Computed values

With anisotropic Eliashberg theory in PBEsol, we obtain for cubic perovskite BaNbO$_{3}$ a superconducting temperature by anisotropic Eliashberg theory of 0.0 K.
With anisotropic Eliashberg theory in PBEsol, we obtain for Ti3WC4 (space group R-3m) a superconducting temperature by anisotropic Eliashberg theory of 5.2 K.
Calculations on Tl$_{2}$Cu$_{2}$Se$_{3}$ (space group #139) with anisotropic Eliashberg theory in PBEsol yield a superconducting temperature by anisotropic Eliashberg theory of 1.2 K.
With anisotropic Eliashberg theory in PBEsol, we obtain for YZrN$_{2}$ (space group #141) a superconducting temperature by anisotropic Eliashberg theory of 3.9 K.
Calculations on SrPdGe$_{3}$ (space group #107) with anisotropic Eliashberg theory in PBEsol yield a superconducting temperature by anisotropic Eliashberg theory of 0.6 K. Measurements on it find a superconducting temperature of 1.49 K (BaNiSn3 type, heat capacity).
With anisotropic Eliashberg theory in PBEsol, we obtain for SrIrGe$_{3}$ (space group #107) a superconducting temperature by anisotropic Eliashberg theory of 0.2 K.
With anisotropic Eliashberg theory in PBEsol, we obtain for Mg$_{3}$GaN (space group #221) a superconducting temperature by anisotropic Eliashberg theory of 0.0 K.
Calculations on titanium aluminide (space group #63) with anisotropic Eliashberg theory in PBEsol yield a superconducting temperature by anisotropic Eliashberg theory of 2.5 K.
Calculations on BaCuAs (space group #194) with anisotropic Eliashberg theory in PBEsol yield a superconducting temperature by anisotropic Eliashberg theory of 0.0 K.
With anisotropic Eliashberg theory in PBEsol, we obtain for Nb$_{5}$W (space group #65) a superconducting temperature by anisotropic Eliashberg theory of 8.9 K.
With anisotropic Eliashberg theory in PBEsol, we obtain for LiZrIn$_{2}$ (space group #123) a superconducting temperature by anisotropic Eliashberg theory of 0.8 K.
Calculations on LiGe (space group P4/mmm) with anisotropic Eliashberg theory in PBEsol yield a superconducting temperature by anisotropic Eliashberg theory of 4.1 K.
With anisotropic Eliashberg theory in PBEsol, we obtain for HfPtZn (space group Cmcm) a superconducting temperature by anisotropic Eliashberg theory of 1.9 K.
Calculations on Li$_{2}$Ge (space group #164) with anisotropic Eliashberg theory in PBEsol yield a superconducting temperature by anisotropic Eliashberg theory of 1.4 K.
Calculations on Ba$_{5}$Tl$_{2}$In$_{3}$Sn (space group #187) with anisotropic Eliashberg theory in PBEsol yield a superconducting temperature by anisotropic Eliashberg theory of 0.4 K.
Calculations on ScHfSb (space group #129) with anisotropic Eliashberg theory in PBEsol yield a superconducting temperature by anisotropic Eliashberg theory of 0.3 K.